gaseous SiMe2(OPh), name: dimethyl(phenoxo)silicon; ωB97M-V//ωB97X-D3(BJ) (remark: not checked against measurements); adiabatic ionization energy 5.89 eV